r²SCAN run on GaNb₄Zn in P4/mcc finished: second-order elastic constant C11 = 282 GPa, second-order elastic constant C12 = 122 GPa, second-order elastic constant C13 = 116 GPa, second-order elastic constant C33 = 307 GPa, second-order elastic constant C44 = 134 GPa, second-order elastic constant C66 = 102 GPa
r²SCAN run on AgAl₃Ca in I4mm finished: bulk elastic modulus = 70 GPa